Simulation summary

When bis(ethylcyclopentadienyl)ruthenium adsorbed on a full inhibitor layer of butylphosphonic acid (bound by BuPO3H2 + OH* → PC4H10O3* + H2O; 3.4 per nm²) on amorphous SiO2 with 4.1 OH per nm² (1.45 nm² cell) is calculated with ωB97M-V//r2SCAN+rVV10 (remark: not checked against measurements; one patch of a glass that a learned potential made; the slab has a lower form), the adsorption energy of the intact molecule, negative when bound is -0.98 eV.

When the surface reaction CH3C(O)2CHC(CH3)O* + O* ⟶ CH3C(O)2CHC(CH2)O* + OH* on the Ru(10-15) slab is calculated with r2SCAN+rVV10//rev-vdW-DF2 (remark: the same calculation in rev-vdW-DF2 missed its lab check), the E_a relative to separately adsorbed reactants is 1.26 eV.

When a Ga atom (with a share of the trapped electrons; neighbours O at 1.89, 1.93 and 1.94 Å; nearest metal Zn at 2.82 Å; 1.9 Å from the defect) at an O vacancy (charge 0; the missing O was bonded to 2 In, 1 Ga and 1 Zn; nearest metals Zn at 1.8 Å, Ga at 1.9 Å, In at 2.6 Å, In at 2.6 Å and Ga at 3.3 Å) in reduced-density amorphous InGaZnO4 (ρ = 4.75 g cm⁻³) is calculated with r2SCAN ΔSCF (remark: not checked against measurements; a learned potential made the glass), the Ga 2p core-level binding energy shift relative to the Ga average in the defect-free film is -0.93 eV.

When the gas-phase reaction HfH(NMe2)3 → HfH(NMe2)2 + NMe2 is calculated with a collision-limit estimate on ωB97M-V//PBE0-D3(BJ) (remark: not checked against measurements), the log10 of the upper-bound first-order rate constant (s⁻¹) in the high-pressure limit at 200 °C is -25.5, the log10 of the upper-bound first-order rate constant (s⁻¹) in the high-pressure limit at 300 °C is -17.5 and the log10 of the upper-bound first-order rate constant (s⁻¹) in the high-pressure limit at 400 °C is -12.0.

When NF3 adsorbed on Mo(110), with half a layer of O in threefold hollows (2×1) (coverage 0.89 per nm², intact) is calculated with r2SCAN+rVV10 (remark: at best metastable, as a reacted form is lower in r2SCAN+rVV10), the E_def,surf is 0.02 eV, the distortion energy of the adsorbate, E_dist,ads is 0.01 eV, the adsorbate-surface interaction energy E_int at the adsorbed geometry is -0.35 eV, the change in nonlocal dispersion energy on adsorption is -0.23 eV, the zero-point vibrational energy difference upon adsorption is 0.02 eV and the highest normal-mode wavenumber of the adsorbate in the harmonic approximation is 1022 1/cm.

We ran ωB97M-V//r2SCAN+rVV10 on the reaction N-H* + SiMe3Cl → N-SiMe2Cl* + CH4 (first ligand exchange) on β-Si3N4(0001) with 6.0 NH2 and 6.0 NH per nm² (1.50 nm² cell) (remark: r2SCAN+rVV10 missed its lab check on barriers; a higher saddle may lie on the way) and found that its activation energy from the adsorbed state is 2.37 eV, its apparent barrier referenced to separated reactants is 1.90 eV, its backward barrier from the adsorbed products is 3.16 eV and its overall reaction barrier, maximum energy rise from any state to a subsequent state, including product desorption is 2.37 eV.

We ran a collision-limit estimate on r2SCAN-D4//PBE0-D3(BJ) with Lindemann falloff on the gas-phase reaction SiCl3N(C(CH3)(NCH(CH3)2))(CH(CH3)2) → SiCl3N(C(CH3)(NCH(CH3)2))(CHCH3) + CH3 (remark: not checked against measurements) and found that its common logarithm of an upper bound to k in s⁻¹ at 300 °C, N2 bath gas at 100 Pa is -5.4.

We ran r2SCAN+rVV10 on one Fe atom on suspended single-layer 1H-MoSe2 with one O substituting for Se on the upper side (where it lands from below) and found that its Fe Bader charge is 0.58 e, its Hirshfeld spin moment of Fe is 2.52 Bohr magnetons, its total magnetisation is 2 Bohr magnetons, its distance of closest approach between Fe and Se atoms is 2.26 Å and its distance of closest approach between Fe and Mo atoms is 2.59 Å.

When the reaction Mo(NH)F* → Mo(HF)N* on Mo/N-terminated β-Mo2N(001) is calculated with RPBE//rev-vdW-DF2 (remark: the barrier may be far too high, as the path may not begin at the reactant's lowest pose), the activation barrier relative to the adsorbed reactant is 2.37 eV.

We ran scalar-relativistic r2SCAN on a neutral Fe atom interacting with a neutral Ba atom in vacuum (lowest electronic state found, relative to the separate atoms) (remark: not checked against measurements) and found that its two-body interaction energy at 0.3 Å separation is 8868.6 eV, its two-body interaction energy at 0.35 Å separation is 5969.0 eV, its two-body interaction energy at 0.4 Å separation is 4182.6 eV, its two-body interaction energy at 0.45 Å separation is 2974.7 eV, its two-body interaction energy at 0.5 Å separation is 2119.8 eV and its two-body interaction energy at 0.6 Å separation is 1142.7 eV.

We ran r2SCAN+rVV10 on a surface Ir atom (bonded to 9 Ir, and to S of the adsorbate; 0.1 Å above the adsorbate-free surface's top heavy atom; one of 3 alike) beside reacted COS (split into CO (on Ir) and S (on Ir)) on bare Ir(111) (coverage 0.98 per nm²) (remark: other products may be lower) and found that its shortest Ir-Ir bond distance is 2.68 Å, its longest Ir-Ir bond distance is 2.80 Å and its Ir–S bond length to the adsorbate is 2.30 Å.

When an isolated Mo adatom on Ta(110) with 25% Ir in the top layer is calculated with RPBE (remark: not checked against measurements; the added element's arrangement is assumed), the lowest hopping diffusion barrier is 1.450 eV and the exchange-mechanism migration barrier of the adatom at the surface is 1.174 eV.

When the gas-phase reaction Si(CH3)3(N(CH3)2) + Si(OH)(CH3)(OSiH3)2 → Si(CH3)(OSiH3)2(OSi(CH3)3) + HN(CH3)2 (second reactant: a molecular model of a silanol beside a methyl; surface modeled: a low-k organosilicate) is calculated with ωB97X-D3(BJ), the reacting Si-N bond length in reactant 1 is 1.74 Å, the MBO of the reacting Si–N bond in reactant 1 is 1.07, the Si partial charge in the first reactant (Hirshfeld scheme) is 0.41 e, the length of the reacting H–O bond in the second reactant is 0.96 Å and the H–O Mayer bond order in the second reactant (reacting bond) is 0.93.

When a random hcp Ru0.917Ta0.083 alloy is calculated with r2SCAN, the average Bader charge of Ru is -0.12 e and the average Bader charge of Ta is 1.37 e.

We ran r2SCAN+rVV10 on the reaction [C6H5N]H* + MoO2Cl2 → [C6H5N]MoO2Cl* + HCl at a full inhibitor layer of aniline (bound by aniline + OH* → C6H6N* + H2O; 2.7 per nm²), less one molecule per cell, on amorphous MoO3 with 4.1 OH per nm² (a model of molybdenum's native oxide) (1.46 nm² cell) (remark: not checked against measurements; a structure isn't fully relaxed; from a constrained structure, not a true saddle; one patch of a glass that a learned potential made) and found that its transition-state energy referenced to the reactants at infinite separation is 0.52 eV and its activation barrier from the adsorbed state is 1.61 eV.

When a surface O atom (bonded to Al, and to Si of the adsorbate; 0.1 Å below the adsorbate-free surface's top heavy atom) beside the adsorbed product of the step O-H* + SiMe3(NMe2) → O-SiMe3* + HNMe2 on amorphous Al2O3 with 7.2 OH per nm² (coverage 0.90 per nm²) is calculated with r2SCAN ΔSCF on r2SCAN+rVV10 geometries (remark: its lab check passed, but had no case like this; one small patch, and a learned potential made the glass; the surface is metastable, as it has a lower form; the product may have lower forms), the O 1s XPS peak position on a binding-energy scale zeroed at the adsorbate-free surface's vacuum level and calibrated with one measured line is 535.42 eV, the E_B(O 1s) − E_B(substrate O 1s) is -0.61 eV, the O 1s BE shift from the substrate line (initial-state part only) is -0.98 eV and the O 1s core-level shift from the substrate line (final-state part only) is 0.37 eV.

We ran transition-state theory on optB88-vdW//r2SCAN+rVV10 on MoCl5 adsorbed on a full inhibitor layer of butanal (bound by butanal → C4H7O* + ½ H2; 5.6 per nm²) on clean TiN(100) (1.78 nm² cell) (remark: not checked against measurements; each molecule is taken to wait as the bound ion; the adsorbed precursor is ionized, so this holds only at about one per cell; with estimated vibrations) and found that its k_B T² d ln k_des/dT for molecular desorption at 400 °C is 1.27 eV, its log10 of the first-order rate constant for molecular desorption in s⁻¹ at 250 °C is 4.5, its log10 of the first-order rate constant for molecular desorption in s⁻¹ at 400 °C is 7.3 and its log10 of the first-order rate constant for molecular desorption in s⁻¹ at 550 °C is 9.0.

We ran rev-vdW-DF2 with HSE06 band edges on a Mn atom occupying a Sn lattice site (Mn_Sn) in rutile tin dioxide (P4_2/mnm) (with the pure elements as reservoirs) (remark: not checked against measurements) and found that its midgap formation energy is 0.05 eV and its most stable charge state with the Fermi level at midgap is 0.00 e.

When gaseous GeMeF⁺ (doublet, cation of: fluoro(methyl)germanium) is calculated with ωB97X-D3(BJ), the Ge–C distance is 2.013 Å, the Ge–F distance is 1.693 Å and the C–Ge–F angle is 109 deg.

We ran r2SCAN on a Ge atom occupying a La lattice site (Ge_La) in hexagonal lanthanum oxide (in its lowest form at each charge) (remark: not checked against measurements) and found that its min eig(P_ij), elastic dipole tensor, q = +1, E_F − E_VBM = 0 (positive for expansion) is -8.6 eV, its middle of the three eigenvalues of the elastic dipole P, charge state q = +1, Fermi level pinned at the VBM, P > 0 for expansion is -8.6 eV and its highest principal component of the elastic dipole tensor, P_max (charge state +1, Fermi level at the valence band maximum, positive for expansion of the host) is 4.8 eV.

We ran r2SCAN-D4//ωB97X-D3(BJ) on the product complex of the gas-phase ligand exchange PtCl2(CO)2 + AlI3 → PtClI(CO)2 + AlClI2 (singlet) (remark: not checked against measurements) and found that its enthalpy at 298 K with respect to the infinitely separated reactants is -121.2 kJ/mol.

When an ordered monolayer of the carboxylic acid C9H18O2 (R-COOH → RCOO* + H*, R = octyl, H* on a surface anion) on clean (101) facet of anatase-phase TiO2 (3.45 molecules per nm², 2 per cell) is calculated with rev-vdW-DF2 (remark: this kind of calculation missed its lab check; such tilts were far too large; protons moved, so the layer isn't quite the equation's product), the tail tilt ⟨θ⟩ from the surface normal is 51 deg.

When the reaction SiH3CH3(g) → SiH2CH3* + H* (dissociative adsorption) at neighbouring atoms of two dimers in one row (bare Si and bare Si) on 2×1 reconstruction of the clean Si(001) surface (2.36 nm² cell) is calculated with RPBE//r2SCAN+rVV10 (remark: not checked against measurements; a state with two lone dangling bonds may have a lower, spin-polarized form), the energy of the product relative to the separated reactants is -1.37 eV.

When the reaction Hf(NMe2)4 → Hf(NMe2)3* + NMe2* (Hf(NMe2)4 = tetrakis(dimethylamido)hafnium) at a full inhibitor layer of aniline (bound by aniline → C6H6N* + ½ H2; 4.3 per nm²), less one molecule per cell, on clean NiAl(110) (0.92 nm² cell, gas at 10 Pa) is calculated with transition-state theory on rev-vdW-DF2//r2SCAN+rVV10 (remark: not checked against measurements; a structure isn't fully relaxed; a surface atom is drawn up, over an unknown barrier; crowded by its periodic images; from a constrained structure, not a true saddle; with estimated vibrations), the log10 of the first-order rate constant for reaction of the adsorbed species, in s⁻¹, at 250 °C is -17.4.